Simulation summary

BaSrO₂ (P4/mmm, no. 123), (110)-oriented surface, 8.2 Å film
functional: DFT-PBE
mean distance to the nearest neighbour: 2.602 Å
distance between the film's outermost nuclei: 5.609 Å
shortest distance between two atoms: 2.494 Å